First-principles data

Calculations on an O atom (bonded to 1 In, 1 Ga and 1 Zn at 1.84 to 2.10 Å) in InGaZnO₄ (amorphous, low density, 5.53 g/cm³) (defect-free, melt-quenched sample 3) with r²SCAN (remark: such values missed their lab check; a learned potential made the glass) yield a C_Q (e²qQ/h) of ¹⁷O of 5.58 MHz and a η (EFG) of 0.48.